When glassy HfO2-SiO2-Al2O3 (31.7 mol% SiO2 and 5.8 mol% Al2O3, balance HfO2) is calculated with r²SCAN+rVV10 (remark: a learned potential made the glass; this method failed its lab check; its conductivities tend to be low), the Allen-Feldman thermal conductivity at 100 K is 0.328 W/(m K), the Allen-Feldman thermal conductivity at 150 K is 0.450 W/(m K), the Allen-Feldman thermal conductivity at 200 K is 0.542 W/(m K), the Allen-Feldman thermal conductivity at 250 K is 0.611 W/(m K), the Allen-Feldman thermal conductivity at 400 K is 0.730 W/(m K) and the Allen-Feldman thermal conductivity at 500 K is 0.770 W/(m K).
We ran r²SCAN+rVV10 on glassy Al2O3/B2O3-doped SiO2 (19.1 mol% Al2O3 and 4.3 mol% B2O3) (remark: a learned potential made the glass; this method failed its lab check; its conductivities tend to be low) and found that its Allen-Feldman thermal conductivity at 600 K is 1.06 W/(m K).
When glassy Si0.83Sr0.17O0.32N1.01 is calculated with r²SCAN with HSE06's shift (remark: a learned potential made the glass), the calculated Eg (Tauc) is 4.681 eV and the n at 633 nm is 1.924.
We ran r²SCAN+rVV10 on glassy Te56As19P15Sb10 (remark: a learned potential made the glass) and found that its dens. is 5.321 g/cm³, its Young's modulus E is 19.551 GPa, its mean coordination number (MCN) is 2.553, its mean bond distance is 2.668 Å and its energy of formation from the elements is 0.104 eV per atom.